Within r2SCAN+rVV10, Cl12 Rb4 Sb1 Sc1 (space group P4/mmm) is found to have a mean Bader basin volume (Rb) of 27.3 Å³, a mean Bader basin volume (Sc) of 9.4 Å³, a mean Bader basin volume (Sb) of 12.2 Å³ and a mean Bader basin volume (Cl) of 30.8 Å³.
Within r2SCAN meta-GGA, Sc2Pt3Si5 (space group Ibam) is found to have a mean Bader basin volume (Sc) of 11.6 Å³, a mean Bader basin volume (Pt) of 25.0 Å³ and a mean Bader basin volume (Si) of 12.7 Å³.
Cu4 Ga1 Ni1 (space group C2/m) was studied in r2SCAN meta-GGA, where its mean Bader basin volume (Ni) equals 11.7 Å³, its mean Bader basin volume (Cu) equals 11.5 Å³ and its mean Bader basin volume (Ga) equals 12.2 Å³.
Ba1 Bi1 F7 Zn1 (space group P21/c) was studied in r2SCAN meta-GGA, where its mean Bader basin volume (Ba) equals 24.2 Å³, its mean Bader basin volume (Bi) equals 16.4 Å³, its mean Bader basin volume (Zn) equals 8.7 Å³ and its mean Bader basin volume (F) equals 14.1 Å³.
ordered Zr2Ga0.5Al0.5 (space group P4/mcc) was studied in r2SCAN meta-GGA, where its mean Bader basin volume (Zr) equals 19.7 Å³, its mean Bader basin volume (Ga) equals 22.6 Å³ and its mean Bader basin volume (Al) equals 22.8 Å³.
C7H4O3Pb (space group P21/c) was studied in r2SCAN+rVV10, where its mean Bader basin volume (Pb) equals 25.7 Å³, its mean Bader basin volume (H) equals 6.9 Å³, its mean Bader basin volume (C) equals 9.6 Å³ and its mean Bader basin volume (O) equals 14.5 Å³.
In1 Ru6 Zr5 (space group Immm) was studied in r2SCAN meta-GGA, where its mean Bader basin volume (Zr) equals 12.8 Å³, its mean Bader basin volume (Ru) equals 20.8 Å³ and its mean Bader basin volume (In) equals 16.6 Å³.
ordered Hf0.5Zr0.5Ni (space group Amm2) was studied in r2SCAN meta-GGA, where its mean Bader basin volume (Hf) equals 14.7 Å³, its mean Bader basin volume (Zr) equals 14.3 Å³ and its mean Bader basin volume (Ni) equals 18.0 Å³.